First-principles data

TaIrGe in F-43m was studied in DFT (r2SCAN), where its magnetic moment equals 0.0 μ_B/atom.
Within vdW-DF3-opt2, F2 O6 P2 Ti1 in P-3m1 is found to have a mean atomic volume of 13 Å^3/atom.